First-principles data

Calculations on the (001) surface of SrAg2GeF8 [P2/m] (ending in 3 F over SrGe, from the bulk band edges) with r2SCAN yield a VBM depth below vacuum of 6.38 eV.
With HSE06, we obtain for a (11-1)-oriented surface of CaNbF$_{6}$ [C2/m, no. 12] (outermost layer F, subsurface CaNbF$_{4}$, from the bulk band edges) a VBM depth below vacuum of 5.69 eV.
With HSE06, we obtain for the (111) surface of Ba2BiTaO6 [C2/m] (ending in O over O and O, from the bulk band edges) a VBM depth below vacuum of 5.34 eV.
With r2SCAN, we obtain for a (110)-oriented surface of CaScO(AsO$_{4}$) [C2/c, no. 15] (outermost layer O, subsurface CaOAs, from the bulk band edges) a VBM depth below vacuum of 7.23 eV.
Calculations on the (121) surface of Mg3VO4 [P2/c] (ending in Mg3VO4 over Mg3VO4, from the bulk band edges) with HSE06 yield a VBM depth below vacuum of 2.94 eV.
With HSE06, we obtain for a (31-1)-oriented surface of ordered Hg$_{0.5}$Cd$_{0.5}$O [C2/m, no. 12] (outermost layer O, subsurface HgCd, from the bulk band edges) a VBM depth below vacuum of 6.03 eV.
With r2SCAN, we obtain for a (11-1)-oriented surface of M'-type yttrium tantalate (outermost layer O, subsurface 2 O, from the bulk band edges) a VBM depth below vacuum of 7.51 eV.
Calculations on a (11-20)-oriented surface of AgAsSe$_{2}$ [R-3m, no. 166] (outermost layer AgAsSe$_{2}$, subsurface AgAsSe$_{2}$, from the bulk band edges) with HSE06 yield a VBM depth below vacuum of 4.85 eV.
With r2SCAN+U, we obtain for the (10-12) surface of CoSnTeO6 [P-31c] (ending in 2 O over O, from the bulk band edges) a VBM depth below vacuum of 7.81 eV.
With HSE06, we obtain for a (100)-oriented surface of Ba$_{6}$ZrO$_{8}$ [Fm-3m, no. 225] (outermost layer O, subsurface Ba$_{4}$O$_{2}$, from the bulk band edges) a VBM depth below vacuum of 4.03 eV.
Calculations on the (001) surface of TiCl3 [C2/c] (ending in 3 Cl over 2 Ti, pattern: 2 of 2 that end so, from the bulk band edges) with r2SCAN+U+rVV10 yield a VBM depth below vacuum of 6.59 eV.
Calculations on the (110) surface of Cs3Co(NO2)6 [Fm-3] (ending in O (out of N2O) over 2 O, 2 N (out of N2O) and O, from the bulk band edges) with HSE06 yield a VBM depth below vacuum of 7.89 eV.